DFT results

BaAl2S2Se2 (Cccm) by PET-OMAD-S (machine-learned potential) → formation energy -1.4 eV per atom
Al2TiIn3Sb6 (Pmm2) by DFT-LDA (remark: doubtful: it includes the strain energy of another functional's geometry) → formation energy 0.0 eV per atom
Ga2Al2Cr (Fmmm) by r2SCAN meta-GGA → formation energy 0.0 eV per atom
InNi2 (Fd-3m) by PET-OMat-S (machine-learned potential) → formation energy 0.0 eV per atom
Au2RuOs3Sc6 (I4mm) by PET-OMAD-S (machine-learned potential) → formation energy -0.6 eV per atom
Al2InBSb4 (R3m) by r2SCAN meta-GGA → formation energy 0.1 eV per atom
RhMnTiGe (F-43m) by RPA@r2SCAN → formation energy -0.6 eV per atom
AlGaPt2Zr2 (P-6m2) by SG4 → formation energy -1.0 eV per atom